According to ωB97X-D3(BJ), the homogeneous gas reaction in which SnH(CH3)3 and BH3 swap ligands to yield SnH2(CH3)2 and BH2CH3 has a length of the newly formed Sn–H bond in the first product of 1.71 Å, a Mayer bond index for the Sn-H bond formed in the first product of 0.94, a partial atomic charge (Hirshfeld) on Sn in product 1 of 0.43 e, a length of the new boron–carbon bond in the second reaction product of 1.56 Å, a Mayer bond order between the newly bonded B and C atoms in the second product of 1.16 and a Hirshfeld partial charge q(B) in the second product of 0.18 e.